Computed values

r²SCAN+rVV10 predicts that a C atom (bonded to 3 H and C; one of 3 alike) of intact adsorbed tBuNH2 on HfO₂ (amorphous, 6.7 surface OH per nm²) (adsorbed at an areal density of 0.84/nm²) (remark: one small patch, and a learned potential made the glass) has a shortest bond length C-H of 1.09 Å, a longest bond length C-H of 1.10 Å, a bond length C-C of 1.52 Å and a height above the adsorbate-free surface's top heavy atom of -0.5 Å.
r²SCAN+rVV10 gives a C atom (in C2H6Al; bonded to 3 H and Al, and to W of the surface) of the adsorbed product of the step AlHMe2 → AlMe2* + H* on bare W(110) surface (adsorbed at an areal density of 0.88/nm²) (remark: the product may have lower forms) a shortest bond length C-H of 1.09 Å, a longest bond length C-H of 1.10 Å, a bond length C-Al of 2.06 Å, a bond length C-W (to the surface) of 2.50 Å and a height above the adsorbate-free surface's top heavy atom of 2.6 Å.
r²SCAN+rVV10 gives a C atom (in C4H12NSi; bonded to 3 H and C; one of 2 alike) of the adsorbed product of the step SiH2(NEt2)2 → SiH2(NEt2)* + NEt2* on clean TiN(100) (adsorbed at an areal density of 0.86/nm²) (remark: the program warned about the relaxation's electronic state; the product may have lower forms) a shortest bond length C-H of 1.09 Å, a longest bond length C-H of 1.10 Å, a bond length C-C of 1.52 Å and a height above the adsorbate-free surface's top heavy atom of 3.2 Å.
r²SCAN+rVV10 gives a C atom (bonded to 2 H, C and Ga; C-C 1.52 Å, C-Ga 2.07 Å) of intact adsorbed GaEt3 on clean Ge(100)-p(2×2) with buckled dimers (adsorbed at an areal density of 0.78/nm²) (remark: at best metastable, as a reacted form is lower) a shortest bond length C-H of 1.10 Å, a longest bond length C-H of 1.11 Å and a height above the adsorbate-free surface's top heavy atom of 1.5 Å.
r²SCAN+rVV10 predicts that a C atom (bonded to 3 H and N; one of 4 alike) of intact adsorbed SiMe2(NMe2)2 on hydroxylated anatase TiO2(001), with 4.7 terminal OH per nm² (coverage 0.78 per nm²) (remark: the real surface's full reconstruction is left out; at best metastable, as a reacted form is lower) has a shortest bond length C-H of 1.09 Å, a longest bond length C-H of 1.10 Å, a bond length C-N of 1.49 Å and a height above the adsorbate-free surface's top heavy atom of 1.2 Å.